[r2SCAN+rVV10] RbTlAgCl3 (P21/m): nearest-neighbour bond length d(Ag–Cl) = 2.54 Å, nearest-neighbour bond length d(Tl–Cl) = 3.04 Å, nearest-neighbour bond length d(Rb–Cl) = 3.19 Å
[r2SCAN meta-GGA] Y2IrPdAl4 (Amm2): nearest-neighbour bond length d(Ir–Al) = 2.54 Å, nearest-neighbour bond length d(Pd–Al) = 2.55 Å, nearest-neighbour bond length d(Y–Ir) = 2.88 Å, nearest-neighbour bond length d(Y–Pd) = 2.88 Å
[r2SCAN meta-GGA] Ti4AlSi7 (I-4m2): first-neighbor distance r(Si–Si) = 2.40 Å, nearest-neighbour bond length d(Al–Si) = 2.52 Å, nearest-neighbour bond length d(Ti–Si) = 2.57 Å
[r2SCAN meta-GGA] Zr2V4Co3C3 (C2/c): nearest-neighbour bond length d(V–C) = 2.00 Å, nearest-neighbour bond length d(Zr–C) = 2.31 Å, nearest-neighbour bond length d(V–Co) = 2.53 Å
[r2SCAN meta-GGA] SrNi2Zn (R3m): first-neighbor distance r(Ni–Ni) = 2.39 Å, nearest-neighbour bond length d(Ni–Zn) = 2.41 Å, nearest-neighbour bond length d(Sr–Ni) = 2.97 Å
[r2SCAN+rVV10] SrGe3Cl8 (Cm): nearest-neighbour bond length d(Ge–Cl) = 2.27 Å, nearest-neighbour bond length d(Sr–Cl) = 2.82 Å
[r2SCAN meta-GGA] Cu2ZrSeS2 (C2/m): nearest-neighbour bond length d(Cu–S) = 2.26 Å, nearest-neighbour bond length d(Cu–Se) = 2.38 Å, nearest-neighbour bond length d(Zr–S) = 2.52 Å
[r2SCAN+rVV10] ordered MgBr0.5Cl1.5 (R-3m): nearest-neighbour bond length d(Mg–Cl) = 2.50 Å, nearest-neighbour bond length d(Mg–Br) = 2.64 Å
[r2SCAN+rVV10] Fr2RbAsCl6 (Fm-3m): nearest-neighbour bond length d(As–Cl) = 2.49 Å, nearest-neighbour bond length d(Rb–Cl) = 3.04 Å, nearest-neighbour bond length d(Fr–Cl) = 3.92 Å
[r2SCAN meta-GGA] Y5Ni2Al3 (Cmcm): nearest-neighbour bond length d(Ni–Al) = 2.40 Å, nearest-neighbour bond length d(Y–Ni) = 2.73 Å, nearest-neighbour bond length d(Y–Al) = 3.07 Å
[r2SCAN meta-GGA] MnPt3Sb8 (R-3): nearest-neighbour bond length d(Pt–Sb) = 2.69 Å, nearest-neighbour bond length d(Mn–Sb) = 2.73 Å
[r2SCAN meta-GGA] Ba4Cu (I4/m): nearest-neighbour bond length d(Ba–Cu) = 3.45 Å
[r2SCAN+rVV10] C14H18CuIN4S2 (C2/c): nearest-neighbour bond length d(H–C) = 1.08 Å, nearest-neighbour bond length d(N–C) = 1.32 Å, nearest-neighbour bond length d(C–S) = 1.75 Å, nearest-neighbour bond length d(N–Cu) = 1.97 Å, nearest-neighbour bond length d(Cu–I) = 2.53 Å
[r2SCAN meta-GGA] MgIr2 (P63/mmc): first-neighbor distance r(Ir–Ir) = 2.50 Å, nearest-neighbour bond length d(Mg–Ir) = 2.99 Å
[r2SCAN meta-GGA] Ru2CrGa (P4/mmm): nearest-neighbour bond length d(Ru–Cr) = 2.57 Å, nearest-neighbour bond length d(Ru–Ga) = 2.60 Å
[r2SCAN meta-GGA] Ba3SrMg2Te2O12 (R3m): nearest-neighbour bond length d(Te–O) = 1.93 Å, nearest-neighbour bond length d(Mg–O) = 2.10 Å, nearest-neighbour bond length d(Sr–O) = 2.82 Å, nearest-neighbour bond length d(Ba–O) = 2.84 Å
[r2SCAN+U] Li6MnV3(PO4)6 (P1): nearest-neighbour bond length d(P–O) = 1.50 Å, nearest-neighbour bond length d(V–O) = 1.82 Å, nearest-neighbour bond length d(Li–O) = 1.92 Å, nearest-neighbour bond length d(Mn–O) = 2.14 Å
[r2SCAN meta-GGA] PdInTe (F-43m): nearest-neighbour bond length d(Pd–In) = 2.86 Å, nearest-neighbour bond length d(Pd–Te) = 2.86 Å
[r2SCAN meta-GGA] LiCoGe (P4/nmm): nearest-neighbour bond length d(Co–Ge) = 2.30 Å, nearest-neighbour bond length d(Li–Ge) = 2.77 Å
[r2SCAN meta-GGA] Ca2RhSnGe (C2/m): nearest-neighbour bond length d(Rh–Ge) = 2.45 Å, nearest-neighbour bond length d(Rh–Sn) = 2.78 Å, nearest-neighbour bond length d(Ca–Ge) = 3.00 Å, nearest-neighbour bond length d(Ca–Rh) = 3.04 Å
[r2SCAN+rVV10] C16H12N2O4S (P-1): nearest-neighbour bond length d(H–N) = 1.03 Å, nearest-neighbour bond length d(C–H) = 1.08 Å, nearest-neighbour bond length d(C–O) = 1.22 Å, nearest-neighbour bond length d(C–N) = 1.32 Å, first-neighbor distance r(C–C) = 1.37 Å, nearest-neighbour bond length d(C–S) = 1.70 Å
[r2SCAN+rVV10] AlSnBrCl4 (C2/m): nearest-neighbour bond length d(Al–Cl) = 2.13 Å, nearest-neighbour bond length d(Sn–Br) = 2.72 Å
[r2SCAN+rVV10] Ba3CaI8 (Cm): nearest-neighbour bond length d(Ca–I) = 3.09 Å, nearest-neighbour bond length d(Ba–I) = 3.35 Å
[r2SCAN+rVV10] Tl4PoSe5 (I4/m): nearest-neighbour bond length d(Po–Se) = 2.90 Å, nearest-neighbour bond length d(Tl–Se) = 3.00 Å
[r2SCAN meta-GGA] Zn4O(AsO4)2 (P21/c): nearest-neighbour bond length d(As–O) = 1.68 Å, nearest-neighbour bond length d(Zn–O) = 1.93 Å
[r2SCAN+rVV10] C10H12CoN2O6S (C2/c): nearest-neighbour bond length d(H–O) = 0.98 Å, nearest-neighbour bond length d(H–C) = 1.08 Å, nearest-neighbour bond length d(N–C) = 1.34 Å, nearest-neighbour bond length d(O–S) = 1.48 Å, nearest-neighbour bond length d(N–Co) = 2.07 Å
[r2SCAN+rVV10] KBiMgSe3 (P21/m): nearest-neighbour bond length d(Mg–Se) = 2.55 Å, nearest-neighbour bond length d(Bi–Se) = 2.74 Å, nearest-neighbour bond length d(K–Se) = 3.32 Å
[r2SCAN+rVV10] ThGeS4 (I41/amd): nearest-neighbour bond length d(Ge–S) = 2.20 Å, nearest-neighbour bond length d(Th–S) = 2.87 Å
[r2SCAN meta-GGA] Sr2AgAu7 (P-4m2): first-neighbor distance r(Au–Au) = 2.66 Å, nearest-neighbour bond length d(Ag–Au) = 2.80 Å, nearest-neighbour bond length d(Sr–Au) = 3.24 Å
[r2SCAN meta-GGA] Ca2MgCu2 (Immm): first-neighbor distance r(Cu–Cu) = 2.47 Å, nearest-neighbour bond length d(Mg–Cu) = 2.78 Å, nearest-neighbour bond length d(Ca–Cu) = 3.07 Å
[r2SCAN meta-GGA] Ti5Ir4Ga (P4/mmm): nearest-neighbour bond length d(Ti–Ir) = 2.67 Å, nearest-neighbour bond length d(Ti–Ga) = 2.73 Å
[r2SCAN meta-GGA] CaNiRhP2 (I-4m2): first-neighbor distance r(P–P) = 2.25 Å, nearest-neighbour bond length d(Ni–P) = 2.35 Å, nearest-neighbour bond length d(Rh–P) = 2.35 Å, nearest-neighbour bond length d(Ca–P) = 3.01 Å